tetragonal Sc6Ag2Ga3Sn (I4mm) | r2SCAN | atomic volume 19.8 Å³ per atom
tetragonal Ta4Re (I4/m) | PBEsol | atomic volume 17.0 Å³ per atom
trigonal TiNb3C2P2 (P3m1) | AM05 | atomic volume 13.1 Å³ per atom
rhombohedral Sn7S2Se2Te3 (R-3m), (0001) plane strained biaxially by +1.2% | PBEsol | atomic volume 27.7 Å³ per atom